{"compound": "MgWO4", "space_group": "P-1, No. 2", "method": "r2SCANh", "electronic part of the relative permittivity (εel)": 3.58, "lowest optical phonon frequency at Γ [cm^-1]": 81, "ω_max(Γ) with LO–TO splitting [cm^-1]": 1057, "zero-frequency birefringence": 1.64, "lowest polar transverse optical phonon frequency ωTO [cm^-1]": 186}
{"compound": "La3Co8(110)", "space_group": "Im-3m, No. 229", "method": "r2SCAN", "specific surface energy [J/m^2]": 1.1}